First-principles data

formula; symmetry; system; theory; specific surface energy [J m-2]
Ba₃SnO₅; P4/mmm, no. 123; (100) face; r2SCAN+rVV10; 1.06
TiV₂Tc₂; P4/mmm, no. 123; (112) face; r2SCAN; 3.08